Q: What does rev-vdW-DF2 give for CO adsorbed on Ru(0001), with a quarter layer of O in hcp hollows (2×2) (coverage 0.99 per nm², intact)?
A: The closest bonding distance of adsorbate C to surface Ru is 1.90 Å.